DFT results

an isolated pair of neutral Ag and Lu atoms, lowest electronic state found, relative to the separate atoms by scalar-relativistic ωB97M-V (remark: not checked against measurements) => interatomic potential energy U(r) at r = 0.4 Å 7525.4 eV, interatomic potential energy U(r) at r = 0.45 Å 5215.6 eV, interatomic potential energy U(r) at r = 0.5 Å 3660.5 eV, interatomic potential energy U(r) at r = 0.6 Å 1948.9 eV, interatomic potential energy U(r) at r = 0.7 Å 1107.7 eV, interatomic potential energy U(r) at r = 0.8 Å 644.2 eV
dissociation C3H7NO2 ⇌ C3H6NO2⁻ + H⁺ in water, ligand, in any protonation state: L-alaninate by PBE0-D3(BJ)/SMD//B3LYP-D4 with 12 explicit outer waters (remark: the method's mean absolute error on like measurements is 1.6 log units) => pKa (25 °C) 8.8
acac-covered Ru(10-15), 1.69 nm² cell, acac: acetylacetonate by r2SCAN+rVV10//rev-vdW-DF2 (remark: not checked against measurements; a forced packing, past saturation) => adlayer formation energy per adsorbate at 4.7 nm⁻², from CH4(g), H2O(g) and H2(g) 4.89 eV
Th at the coincidence interface of Ir(111) with Ti(0001), one solute atom per 1.02 nm², matched at 16:13 surface cells, rotated by 13.9°, Ti strained by 2.7% and 2.7% by DFT-PBEsol (remark: the same calculation in r2SCAN missed its lab check; an idealized interface, with no sites tried inside the Ti; the interface's composition is only metastable; a lower structure may exist; the conductor would break within itself first) => Rice-Wang change in work of separation per solute atom, solute on the Ti fracture surface (negative if embrittling) 0.29 eV